Crystal	Space group	Method	Result	experimental value
SmSbS₃	P2₁/c, No. 14	r2SCAN	mass per unit volume 5.04 g/cc; decomposition energy (negative if stable) 79 meV per atom	-
Cr5B3	I4/mcm	r2SCAN	mass per unit volume 6.73 g/cc; decomposition energy (negative if stable) 39 meV per atom; cohesive energy per atom 4.78 eV atom⁻¹; density of states at the Fermi level 0.70 per eV per atom	-
Be2SeS	P-4m2	r2SCAN	mass per unit volume 3.38 g/cc; decomposition energy (negative if stable) 16 meV per atom; cohesive energy per atom 4.33 eV atom⁻¹	-
RbCu2NbTe4	Ama2	r²SCAN+rVV10	mass per unit volume 5.49 g/cc; cohesive energy per atom 3.79 eV atom⁻¹	-
NaLaScTaO₆	Pc, No. 7	LDA	mass per unit volume 6.60 g/cc; decomposition energy (negative if stable) 0 meV per atom	-
L12 HfAl3	Pm-3m	r2SCAN	mass per unit volume 6.43 g/cc; cohesive energy per atom 4.69 eV atom⁻¹; density of states at the Fermi level 0.41 per eV per atom	HfAl3 (I4/mmm): density 6.31 g/cm³ (X-ray)
RuOsB₂	P-6m2, No. 187	r2SCAN	mass per unit volume 12.75 g/cc; decomposition energy (negative if stable) -1 meV per atom; cohesive energy per atom 7.01 eV atom⁻¹; density of states at the Fermi level 0.23 per eV per atom	-
Ta₅Ru₃	R-3m, No. 166	r2SCAN	mass per unit volume 15.53 g/cc; decomposition energy (negative if stable) 18 meV per atom; cohesive energy per atom 7.69 eV atom⁻¹; density of states at the Fermi level 0.42 per eV per atom	-